First-principles data

Within PBEsol, Ba2CdP2 (space group Cmc21) is found to have a formation energy of -0.91 eV/atom.

Ir<sub>2</sub>RuGe (space group Fm-3m, cubic) was studied in TM (remark: doubtful), where its cell volume per atom equals 14.4 Å^3/atom.